Crystal, Case, Method, Remark, Result
"atomic O adsorbed on Ru(0001), with a quarter layer of O in hcp hollows (2×2)", coverage 0.99 per nm², rev-vdW-DF2, a bond of the surface opens, shortest bond from adsorbate O to surface Ru 1.98 Å
O adatom on a bare RuAl(110) slab, areal density of adsorbates: 1.00 nm⁻², rev-vdW-DF2, -, shortest bond from adsorbate O to surface Ru 2.02 Å
BuOH adsorbed on bare RuO2(110), associative (non-dissociative) adsorption at 0.85 nm⁻², r2SCAN+rVV10, the slab's magnetism is unchecked; the slab's magnetism is probably much exaggerated, "shortest bond from adsorbate O to surface Ru 2.13 Å; shortest bond from adsorbate H to surface Ru 2.01 Å; shortest hydrogen bond (O-H···O, from the adsorbate's H to the acceptor) 1.89 Å; largest change in O-H bond length on adsorption 0.025 Å; largest change in C-H bond length on adsorption 0.025 Å; largest change in C-O bond length on adsorption 0.020 Å"